First-principles data

Sc$_2$In$_2$AlN$_5$ (R3m, No. 160) / PET-OMAD-S (machine-learned potential) / lowest zone-centre optic mode frequency (negative when imaginary): 91.59 cm^-1
LiPbN (P4$_2$/mmc, No. 131), at 6 GPa / DFT (PBE) / lowest zone-centre optic mode frequency (negative when imaginary): -78.21 cm^-1
wurtzite GaAs / MACE-MPA-0 (machine-learned potential) / lowest zone-centre optic mode frequency (negative when imaginary): 64.29 cm^-1
CdPbSSe (P3m1, No. 156) / DFT (PBEsol) / lowest zone-centre optic mode frequency (negative when imaginary): 17.73 cm^-1 / mean high-frequency relative permittivity: 7.466 / zero-frequency electronic refractive index (directional average): 2.732
CuPt-ordered In$_{0.5}$Ga$_{0.5}$P, -2% biaxial strain in the (0001) plane / PET-OMAD-S (machine-learned potential) / lowest zone-centre optic mode frequency (negative when imaginary): 53.28 cm^-1
MgCd$_2$SeTe$_2$ (Cm, No. 8), -1.5% uniaxial strain along [010] / DFT (PBEsol) / lowest zone-centre optic mode frequency (negative when imaginary): 35.80 cm^-1
In$_2$GaPAs$_2$ (Cm, No. 8), -2% biaxial strain in the (001) plane / DFT (PBEsol) / lowest zone-centre optic mode frequency (negative when imaginary): 52.86 cm^-1
Al$_2$NP (R3m, No. 160), +0.8% uniaxial strain along [1-100] / PET-OMat-S (machine-learned potential) / lowest zone-centre optic mode frequency (negative when imaginary): 151.6 cm^-1